Computed values

F2/α-cristobalite SiO2(101), surface groups: 2.4 OSiMe3 nm⁻² + 2.4 OH nm⁻², coverage 0.61 per nm², intact
functional: r2SCAN+rVV10
remark: one of several forms of this termination; at best metastable, as a reacted form is lower in r2SCAN+rVV10
adsorption-induced deformation energy of the surface: 0.02 eV
adsorbate deformation energy: 0.02 eV
E_int between the deformed adsorbate and surface: -0.30 eV
nonlocal correlation contribution to the adsorption energy (dispersion): -0.13 eV
ΔZPE_ads: 0.01 eV
highest harmonic vibrational frequency of the adsorbate: 817 cm^-1

SiMe3(NMe2) adsorbed on Si(100)-(2×1), with one Cl on each dimer atom, coverage 0.85 per nm², intact
functional: r2SCAN+rVV10
adsorption-induced deformation energy of the surface: 0.00 eV
adsorbate deformation energy: 0.00 eV
E_int between the deformed adsorbate and surface: -0.46 eV
nonlocal correlation contribution to the adsorption energy (dispersion): -0.31 eV

CF3 adsorbed on hydroxylated α-Al2O3(0001) with 15.3 × 10¹⁴ bridging OH per cm², coverage 0.73 per nm², intact
functional: r2SCAN+rVV10
adsorption-induced deformation energy of the surface: 0.02 eV
adsorbate deformation energy: 0.01 eV
E_int between the deformed adsorbate and surface: -0.35 eV
nonlocal correlation contribution to the adsorption energy (dispersion): -0.16 eV
ΔZPE_ads: 0.01 eV
highest harmonic vibrational frequency of the adsorbate: 1204 cm^-1

ZnEt2 adsorbed on fluorinated monoclinic HfO2(001), with 7.6 bridging F per nm², coverage 0.95 per nm², intact
functional: r2SCAN+rVV10
remark: one of several forms of this termination; the surface is metastable, as it has a lower form
adsorption-induced deformation energy of the surface: 0.36 eV
adsorbate deformation energy: 0.46 eV
E_int between the deformed adsorbate and surface: -2.09 eV
nonlocal correlation contribution to the adsorption energy (dispersion): -0.52 eV

benzaldehyde adsorbed on amorphous Si3N4 with 4.3 NH2 and 4.3 NH per nm², coverage 0.86 per nm², intact
functional: r2SCAN+rVV10
remark: one small patch, and a learned potential made the glass; the surface is metastable, as it has a lower form; at best metastable, as a reacted form is lower in r2SCAN+rVV10
adsorption-induced deformation energy of the surface: 0.07 eV
adsorbate deformation energy: 0.02 eV
E_int between the deformed adsorbate and surface: -0.91 eV
nonlocal correlation contribution to the adsorption energy (dispersion): -0.42 eV

pyridine adsorbed on chlorinated rutile TiO2(110), with 2.6 terminal Cl and 2.6 bridging Cl per nm², coverage 0.87 per nm², intact
functional: r2SCAN+rVV10
adsorption-induced deformation energy of the surface: 0.47 eV
adsorbate deformation energy: 0.02 eV
E_int between the deformed adsorbate and surface: -2.06 eV
nonlocal correlation contribution to the adsorption energy (dispersion): -0.47 eV

HCl adsorbed on bare Ni(100), coverage 1.04 per nm², intact
functional: r2SCAN+rVV10
remark: at best metastable, as a reacted form is lower in r2SCAN+rVV10
adsorption-induced deformation energy of the surface: 0.07 eV
adsorbate deformation energy: 0.01 eV
E_int between the deformed adsorbate and surface: -0.55 eV
nonlocal correlation contribution to the adsorption energy (dispersion): -0.17 eV
ΔZPE_ads: 0.02 eV
highest harmonic vibrational frequency of the adsorbate: 2708 cm^-1